Computed values

Crystal & Case & Method & Remark & Thermochemical threshold at 0 K [eV] \\
\hline
gas-phase dissociative ionization e⁻ + Ru(C4H6)(CO) → Ru(CO)⁺ + 1,3-C4H6 + 2 e⁻ & ligand: butadiene & r²SCAN-D4//ωB97X-D3(BJ) & not checked against measurements & 10.48 \\